Computed values

Task: estimate the HISS result for a nitrogen substitutional on oxygen (N_O) (next to 2 As and 1 Ru) in RuAsO4 [I41md, no. 109] (on 1 of 16 sublattice sites).
Answer: density of states N(E) averaged over approximately EF ± 0.4 eV 0.176 states/eV per atom

Task: estimate the GW (G0W0 from r2SCAN) result for Ga2B3N5 [Cm, no. 8].
Answer: theoretical largest Eg near the Fermi energy 4.090 eV and theoretical energy gap between occupied and unoccupied states 4.090 eV

Task: estimate the HSE06 result for the InAu3Sb2(110) surface [I4/mmm, no. 139] (film thickness 5.6 Å) (remark: doubtful: it includes the strain energy of another functional's geometry).
Answer: surface energy 0.44 J/m2

Q: What does r2SCAN give for the (110) surface of LaYAgAl [P4mm] (7.6 Å film)?
A: The work function φ is 3.15 eV.

Task: estimate the rVV10 result for a neutral native selenium interstitial (Se_i) in W2Se3Te [P-6m2, no. 187] (48-atom supercell).
Answer: theoretical largest Eg near the Fermi energy 0.534 eV and theoretical energy gap between occupied and unoccupied states 0.534 eV

Task: estimate the MS1 result for SnScSr [P4/nmm, no. 129].
Answer: density of states N(E) averaged over approximately EF ± 0.2 eV 1.361 states/eV per atom

Task: estimate the r2SCAN+rVV10 result for a lead substitutional on tin (Pb_Sn) (site 3 of 3) in SnSiGe2 [Pmm2, no. 25] (Pb doping level: 25%).
Answer: theoretical energy gap between occupied and unoccupied states 0.000 eV

Q: What does HSE06 give for In3Au8La3 [C2/m, no. 12]?
A: The density of states N(E) averaged over approximately EF ± 0.4 eV is 0.434 states/eV per atom.

Task: estimate the SG4 result for AuCu2Pt2Ba [Cccm, no. 66].
Answer: average volume per atom 18.3 Å³ per atom

Q: What does r2SCAN+D3(BJ)-ATM+SOC give for a sheet of InS [R-3m] (2 layers)?
A: The theoretical energy gap is 1.76 eV.
Measurements on bulk InS (β, orthorhombic, Pnnm) find a band gap of 2.07 eV (indirect).

Task: estimate the PBEsol result for neutral hydrogen at an interstitial site (H_i) in vacancy-ordered double perovskite rubidium hafnium chloride (36-atom supercell).
Answer: net spin magnetization integrated over the cell 1 Bohr magnetons and maximum site-projected spin moment 0.211 Bohr magnetons

Task: estimate the PBEsol result for a palladium substitutional on iron (Pd_Fe) (site 4 of 4) in Fe13Ge3 [Pm-3m, no. 221] (Pd doping level: 7.69%).
Answer: density of states N(E) averaged over approximately EF ± 0.4 eV 0.810 states/eV per atom, spin polarisation near the Fermi level -8.63 %, net spin magnetization integrated over the cell 24.45 Bohr magnetons and maximum site-projected spin moment 2.538 Bohr magnetons

Task: estimate the LDA result for V4CoOs3 [Im-3m].
Answer: vt (polycrystal) 2.794 km/s and Debye temperature ΘD from the average sound velocity 400.4 K

Q: What does MACE-MPA-0 (machine-learned potential) give for a tin substitutional on indium (Sn_In) (next to 4 Ca, 2 Ga and 6 In) in GaIn5Ca2 [I4/mmm, no. 139] (on 1 of 20 sublattice sites)?
A: The energy of substitution is -0.14 eV.

Q: What does HSE06 give for the neutral niobium vacancy (V_Nb) in strontium pyroniobate (Sr2Nb2O7) [C2/m, no. 12] (33-atom supercell)?
A: The theoretical largest Eg near the Fermi energy is 2.715 eV, the theoretical energy gap between occupied and unoccupied states is 2.715 eV, the net spin magnetization integrated over the cell is 3 Bohr magnetons and the maximum site-projected spin moment is 0.843 Bohr magnetons.
Experiment gives undoped Sr2Nb2O7 (layered perovskite, Cmc21) a band gap of 3.9 eV.

Task: estimate the PET-OMat-S (machine-learned potential) result for neutral hydrogen at an interstitial site (H_i) in Co3Rh [P63/mmc, no. 194] (supercell of 24 atoms, under cobalt-rich conditions).
Answer: energy of formation 0.02 eV